{"compound": "PdIn31Te16Se32", "space_group": "P1, no. 1", "method": "r2SCAN+rVV10", "crystal density [g/cm³]": 5.08, "energy relative to competing phases [meV atom⁻¹]": 40, "atomization energy per atom [eV per atom]": 3.21}
{"compound": "intermetallic IrBe4Al", "space_group": "F-43m, no. 216", "method": "DFT (r2SCAN)", "crystal density [g/cm³]": 7.50, "atomization energy per atom [eV per atom]": 4.95}
{"compound": "paraelectric LiNbO3", "space_group": "R-3c", "method": "r2SCAN+rVV10", "crystal density [g/cm³]": 4.66, "energy relative to competing phases [meV atom⁻¹]": 33, "atomization energy per atom [eV per atom]": 6.19, "measured": "LiNbO3 (point group 3m, R3c): density = 4.7 g/cm³ (single crystal)"}
{"compound": "CuAlSiO4", "space_group": "I-4, no. 82", "method": "DFT (r2SCAN)", "crystal density [g/cm³]": 3.63, "atomization energy per atom [eV per atom]": 5.83}